Calculated properties

When Na2O6IBr (Cm) is calculated with PBEsol, the formation energy per atom is -0.8 eV per atom.

We ran r²SCAN on Mg2PCl (P-6m2) and found that its lowest q = 0 optical phonon frequency ν_opt (minus sign if imaginary) is 120.7 cm^-1.

We ran LDA on HfNb3N4 (Pmm2) (under biaxial strain of +0.75% in the (010) plane) and found that its mean density of states in a window of roughly ±0.2 eV centred on EF is 0.350 states/eV per atom.

We ran PET-MAD-S 1.6 (machine-learned potential) on BaAl2ZrO6 (P21/m) and found that its cell volume per atom is 14 Å3/atom.